{"formula": "α-cristobalite SiO₂(101) with 4.9 single Si-OH groups per nm²", "case": "reaction O-AlMe(OiPr)* + H → O-Al(OiPr)* + CH4 (ligand's removal by a hydrogen atom; following O-H* + AlMe2(OiPr) → O-AlMe(OiPr)* + CH4; the grafted Al is bonded to one O and one OH of the surface), A = 1.63 nm² per surface cell", "xc": "HSE06-D3(BJ)//r2SCAN+rVV10", "remark": "not checked against measurements", "activation barrier (from the adsorbed state) [eV]": 0.81, "transition-state energy (relative to the separated reactants) [eV]": 0.84, "reverse barrier (from the adsorbed products) [eV]": 1.88, "overall barrier (largest rise from any state to a later one, desorption included) [eV]": 0.84}
{"formula": "bare Si(100) in the p(2×2) buckled-dimer reconstruction", "case": "reaction AsH3 → AsH2* + H*, A = 1.18 nm² per cell", "xc": "rev-vdW-DF2//r2SCAN+rVV10", "remark": "r2SCAN+rVV10 missed its lab check on barriers; a lower path may exist", "activation barrier (from the adsorbed state) [eV]": 0.25, "transition-state energy (relative to the separated reactants) [eV]": -0.60}